At the DFT-r2SCAN level, Na2UO2(P2O7) (Pna21) shows a bulk modulus K of 59 GPa.

According to DFT-r2SCAN, Sn6Pd5Mg4 (R3m) has a bulk modulus K of 87 GPa.